Simulation summary

| compound | symmetry | system | functional | remark | result | experimental value |
|---|---|---|---|---|---|---|
| Rb2O6IBr | R3m | - | SevenNet-l3i5 (machine-learned potential) | - | volume 20.1 Å³ per atom | - |
| Cs2Ca2BrCl5 | I4/mmm | - | PBE | - | electron effective mass 0.39 electron masses | - |
| ScZn2Te3H | P-6m2 | (11-20) surface, 7.8 Å film | r²SCAN | doubtful: it includes the strain energy of another functional's geometry | surface energy 0.00 J/m² | - |
| SrZrTe6 | Amm2, No. 38 | ultrathin sheet, layer count 1 | vdW-DF-C09 | doubtful | cleavage energy 0.55 J/m² | - |
| B4N3P | R-3m, No. 166 | - | PBE+D3(BJ) | - | formation energy -0.71 eV per atom | - |
| TiSn2S4Se2 | C2/m | sheet, 2 layers | PBE+D3(BJ) | - | ionization energy 5.79 eV | - |
| MoW2S6 | Cm, No. 8 | ultrathin sheet, layer count 1 | LDA | - | calculated smallest direct gap 1.689 eV | - |
| low quartz (SiO2) | - | (0001) facet, 7.3 Å thick layer | r²SCAN | - | surface energy 2.59 J/m² | SiO2 (quartz, P3121): mean surface energy 0.78 J/m² (powder) |
| MgTi2P2O10 | P21/c | neutral Ti interstitial, 30-atom cell | PBE+U | - | net spin moment of the cell 0.000 μB; largest spin moment on one atom 0.715 μB | - |
| güggenite (MgCu2O3) | - | (100) facet, 6.0 Å thick layer | LDA | doubtful: it includes the strain energy of another functional's geometry | surface energy 1.44 J/m² | - |
| SnSi4C3Ge2(100) surface | I-4m2, No. 119 | 5.2 Å thick layer | PBEsol | - | work function 4.86 eV | - |
| RbC8 | P6/mmm, No. 191 | - | LDA | - | bulk modulus 112 GPa | - |
| γ′-TiCo3(111) surface | - | 10.2 Å thick layer | PBE | - | density of states within about 0.2 eV of the Fermi level 1.160 states/eV per atom; spin polarisation near the Fermi level -53.85 %; largest spin moment on one atom 1.299 μB | - |
| ordered GaSe0.75S0.25 | P3m1, No. 156 | - | PBE+D3(BJ) | - | lattice constant a 3.728 Å; lattice constant c 15.73 Å | - |
| Hf2Zr3NbN6 | P3m1 | W substituting for Nb, 1 in 4 | r²SCAN | doubtful: it includes the strain energy of another functional's geometry | substitution energy 2.56 eV | - |
| HgCr2S4 | I4_1/amd, No. 141 | Sb_{Hg} defect, 1 out of 4 | PBEsol | - | net spin moment of the cell 23.38 μB; largest spin moment on one atom 2.621 μB | - |